DFT results

DFT (r2SCAN) predicts that Nb at the Σ13 (510)[001] symmetric tilt grain boundary in bcc Mo (substituting for Mo 1.3 Å from the boundary plane, one solute atom per 0.76 nm²) (remark: this method missed its lab check) has a segregation energy from substitutional solution in bulk molybdenum (negative when the solute is bound) of 0.24 eV.
DFT (r2SCAN) gives P at the Mo/TiN coincidence phase boundary, (110) plane of Mo against the Ti-terminated (111) plane of TiN (substituting on the most compressed Mo site, one solute atom per 0.98 nm², matched at 14:13 surface cells, rotated by 0.8°, TiN strained by 0.2% and -2.7%) (remark: not checked against measurements; an idealized interface, with no sites tried inside the TiN) a segregation energy from substitutional solution in bulk molybdenum (negative when the solute is bound) of -0.02 eV.